Calculated properties

With MACE-MPA-0 (machine-learned potential), we obtain for Ti₁₀Mn₈FeMo (I4/mmm, #139) (remark: without LO-TO splitting) a top zone-centre optical mode of 270 cm-1.
Calculations on Ni₃Pt₂Ag (Cm, #8) with SevenNet-0 (machine-learned potential) (remark: without LO-TO splitting) yield a top zone-centre optical mode of 231 cm-1.
Calculations on V₄SnC₂Se (P6̄m2, #187) with SevenNet-0 (machine-learned potential) (remark: without LO-TO splitting) yield a top zone-centre optical mode of 516 cm-1.
With GGA-PBEsol, we obtain for KPbTa₂O₆ (Fm3̄m, #225) (remark: without LO-TO splitting) a top zone-centre optical mode of 839 cm-1.
Calculations on ordered MgS₀.₄Se₀.₂Te₀.₄ (C2/m, #12) with MACE-MPA-0 (machine-learned potential) (remark: without LO-TO splitting) yield a top zone-centre optical mode of 281 cm-1.
With SevenNet-0 (machine-learned potential), we obtain for AuPd4NiSn2 (Amm2) (remark: without LO-TO splitting) a top zone-centre optical mode of 166 cm-1.
Calculations on ScHfYTi₅ (Amm2, #38) with MACE-MPA-0 (machine-learned potential) (remark: without LO-TO splitting) yield a top zone-centre optical mode of 203 cm-1.
With PET-MAD-S 1.6 (machine-learned potential), we obtain for MgSn₂As₂ (Cmc2₁, #36) (remark: without LO-TO splitting) a top zone-centre optical mode of 229 cm-1.
Calculations on KNaLiCu₃P₂ (R3m, #160) with PET-MAD-S 1.6+D3(BJ) (machine-learned potential) (remark: without LO-TO splitting) yield a top zone-centre optical mode of 400 cm-1.
Calculations on MgGa₂SnN₄ (Pmm2, #25) with GGA-PBEsol (remark: without LO-TO splitting) yield a top zone-centre optical mode of 677 cm-1.
With PET-OMat-S (machine-learned potential), we obtain for Nb₃VPt₄Si₄ (Pm, #6) (remark: without LO-TO splitting) a top zone-centre optical mode of 426 cm-1.
Calculations on Sr2FeNbO6 (C2/m) with GGA-PBEsol (remark: not the ground state; without LO-TO splitting) yield a top zone-centre optical mode of 771 cm-1.
With SevenNet-l3i5 (machine-learned potential), we obtain for Dy₂CuGa (P4/mmm, #123) (remark: not the ground state; without LO-TO splitting) a top zone-centre optical mode of 128 cm-1.
With MACE-MPA-0 (machine-learned potential), we obtain for BaMg6Ag4 (P-6m2) (remark: without LO-TO splitting) a top zone-centre optical mode of 227 cm-1.
Calculations on Mg₄Pt₃Al (P4/mmm, #123) with PET-OMat-S (machine-learned potential) (remark: without LO-TO splitting) yield a top zone-centre optical mode of 328 cm-1.
Calculations on TiNb3B4 (Pmm2) with PET-OMat-S (machine-learned potential) (remark: without LO-TO splitting) yield a top zone-centre optical mode of 645 cm-1.